Simulation summary

## Ni$_{3}$Au$_{3}$Sn$_{2}$ in R$\bar{3}$m, biaxially strained by -0.75% in the (11$\bar{2}$0) plane
DFT-r2SCAN results
DOS within ~0.2 eV of E$_{F}$: 0.429 states/eV per atom
energy relative to the unstrained structure: 0.339 meV per atom
average in-plane normal stress (+ tensile, − compressive): -0.602 GPa